DFT results

Calculations on the Au vacancy on Al-terminated fluorite AuAl2(111) (unreconstructed surface, lowest-energy termination) with r²SCAN (remark: this method missed its lab check on pure metals' adatoms; its lowest form is Al vacancy plus Al on Au's site; a lower path may exist; this ideal face wouldn't be stable in equilibrium) yield an activation energy for migration of 1.46 eV, an activation energy for diffusion (formation + migration), stoichiometric crystal at 300 °C of 2.61 eV and a saddle-point energy relative to the unreconstructed defect of 0.77 eV.

With rev-vdW-DF2, we obtain for the reaction C5H6* → C5H5* + H* on the Al-terminated Al3Ti(110) surface (remark: this method missed its lab check) a forward activation barrier from the adsorbed reactant of 0.69 eV and a transition-state energy referenced to the vapour-phase reactant of -0.14 eV.

With optB88-vdW//rev-vdW-DF2, we obtain for SiClF2* dissociation to SiClF* and F* on NiSi(010) with mixed Ni/Si termination (indexed with b < a < c) (remark: not checked against measurements) an energy change of the surface reaction, each species adsorbed on its own of -0.47 eV.

Calculations on interstitial Si (Si_{i}) in bixbyite Y2O3 with G0W0 from r²SCAN + r²SCAN relaxation energies (remark: a lower state may be missing; a charge may not be stable; the host's gap may be too narrow; a doubtful quasiparticle; not converged with the cell's size; not checked against measurements) yield a (0/1-) level relative to the valence band maximum of 5.29 eV.

With HSE, we obtain for the O–O complex (O_{i}–O_{i}) in bixbyite In2O3 (charge +1, spin 1/2, about C1 symmetry, nucleus: In with 6 O at 2.11 to 2.24 Å, 4.63 Å from the atom with the most spin) a ¹¹⁵In nuclear quadrupole coupling constant of 144 MHz, a η_EFG of 0.68 and a Voronoi spin population of the atom of 0.000 electrons.

With rev-vdW-DF2//r²SCAN+rVV10, we obtain for the etch step *WOCl2 + *Cl → WOCl3(g) (the W is an adatom, and takes Cl from the terrace) on W(110) + 0.9 Cl nm⁻² (terrace) (cell area 1.13 nm²) (remark: not checked against measurements; the open-shell product is less sure) a reaction energy to the separated products of 5.47 eV, a reaction energy of the product desorption step of 4.52 eV and a product desorption energy, starting from its lowest-energy adsorption mode found of 4.81 eV.

With HSE, we obtain for Ti on Hf's site in HfZrO4 (space group Pc) (polar orthorhombic phase, Hf and Zr in alternate (001) planes, charge +1, spin 1/2, about C1 symmetry, nucleus: O with 1 Ti at 1.89 Å, 1 Zr at 2.25 Å and 1 Hf at 2.52 Å, 2.29 Å from the atom with the most spin) (remark: a lower, rearranged state exists) an a_iso(¹⁷O) of -43.3 MHz, a ¹⁷O dipolar hyperfine coupling T (A∥ = a_iso + 2T) of -58.2 MHz, a ¹⁷O quadrupole coupling constant of -5.58 MHz, a η_EFG of 0.54, a Voronoi spin population of the atom of 0.365 electrons and a net s-electron spin within the atom's projector augmented-wave sphere of 0.008 electrons.

With r²SCAN with semicore states, we obtain for an O atom (bonded to 2 In, 1 Ga and 1 Zn at 1.88 to 2.21 Å) in amorphous phase of InGaZnO4 (270 K/ps quench) (undefected host, quenched structure no. 8) (remark: such values missed their lab check; a learned potential made the glass) a ¹⁷O QCC (C_Q) of -3.31 MHz.

Calculations on the reaction CCHO* + O* → CCO* + OH* on Ru(10-11) with RPBE//rev-vdW-DF2 yield a barrier height from the separately adsorbed reactants of 1.36 eV.

With transition-state theory on rev-vdW-DF2//r²SCAN+rVV10, we obtain for the reaction O-Ru(EtCp)* + O3 → O-Ru(EtCpO3)* (oxidant's insertion; following O-H* + Ru(EtCp)(dmpd) → O-Ru(EtCp)* + Hdmpd; the grafted Ru is bonded to one O and one OH of the surface; dmpd = 2,4-dimethylpentadienyl) on α-cristobalite SiO2(101) surface with a single-silanol density of 4.9 nm⁻² (surface supercell of 1.63 nm²) (remark: not checked against measurements; a spin crossing wasn't calculated; its electronic state is in doubt; one determinant describes ozone poorly) a log₁₀ of the rate of crossing the barrier from the gas, per free site, in s⁻¹, at p = 1 Torr and T = 200 °C of 3.4, a log₁₀ of the rate of crossing the barrier from the gas, per free site, in s⁻¹, at p = 1 Torr and T = 300 °C of 3.2 and a log₁₀ of the rate of crossing the barrier from the gas, per free site, in s⁻¹, at p = 1 Torr and T = 400 °C of 3.0.

Calculations on rutile-phase TiO2 containing 2 La in place of Ti and 1 vacant O site per 8 formula units (most stable ordering in the search, (001) layer under +2% equibiaxial strain, P1 phase, a ≤ b along the ideal rutile axes) with LDA (remark: not checked against measurements; the rutile cell is partly reconstructed; undoped rutile TiO2 comes out much too soft; includes local shifts around the defects) yield an avg. Ti polar shift ∥ a of 0.038 Å, an average Ti polar off-centering along b of 0.040 Å, an average polar shift of Ti in the c direction of 0.015 Å and a polarization P from ionic displacements and formal charges of 5.8 μC/cm².

With ωB97X-D3(BJ), we obtain for gaseous MoO2Cl(OEt) (name: chloro(ethoxo)dioxomolybdenum) a Hirshfeld partial charge on molybdenum of 0.94 e, a Hirshfeld charge on each terminal O atom bonded to the central Mo of -0.33 e, a Hirshfeld partial charge on chlorine of -0.19 e and a sum of Hirshfeld atomic charges over the ethoxo ligand of -0.09 e.

Calculations on CH3CNCH3 adsorbed on Si-terminated IrSi(011) (axes b < a < c) with optB88-vdW//rev-vdW-DF2 (remark: the same calculation in rev-vdW-DF2 missed its lab check) yield a formation energy taking CH4(g), NH3(g) and H2(g) as reference states of 1.75 eV.

With r²SCAN + T-matrix and Boltzmann transport, we obtain for an As atom occupying a Ga lattice site (As_{Ga}) in wurtzite GaN (q = +2, defect density 1×10²⁰ cm⁻³, without phonon-carrier scattering) (remark: this method missed its lab check on dopants that give free carriers; the defect's scattering is probably a little low) a 300 K lattice thermal conductivity k⊥c of 179 W m⁻¹ K⁻¹ and a κL ∥ c at 300 K of 173 W m⁻¹ K⁻¹.

Calculations on the reaction O-H* + Ru(chd)(CO)3 → O-Ru(CO)3(chd·H)* (Ru(chd)(CO)3 = tricarbonyl(1,3-cyclohexadiene)ruthenium) on hydroxylated monoclinic ZrO2(-111) facet bearing 4.5 bridging OH groups per square nanometer (supercell area of 1.33 nm²) with ωB97M-V//r²SCAN+rVV10 (remark: r2SCAN+rVV10 missed its lab check on barriers; a lower path may exist) yield a transition-state energy relative to the adsorbed state of 2.23 eV and a transition-state energy relative to the separated reactants of 1.32 eV.

Calculations on MoF6 adsorbed on bare cubic TaN(100), distorted (coverage 0.65 per nm², intact) with rev-vdW-DF2 (remark: the thin slab distorts; the surface is metastable, as it has a lower form; at best metastable, as a reacted form is lower in r2SCAN+rVV10) yield a closest bonding distance of adsorbate F to surface Ta of 2.07 Å.